orthorhombic GeSnSiN₄ (space group I2₁2₁2₁, no. 24) by GGA-PBE (remark: doubtful: it includes the strain energy of another functional's geometry) → ΔE_mix vs. I-42d GeSi₂N₄ and I-42d GeSn₂N₄ 11.16 meV/atom